{"compound": "Si", "system": "Tl at a substitutional site, charge state -1", "method": "DFT-PBEsol", "d(Tl–Si) for the 4 closest Si atoms [angstrom]": 2.51, "force constant k of the Tl–Si stretch (4 nearest Si atoms) [eV/Å²]": 7.0}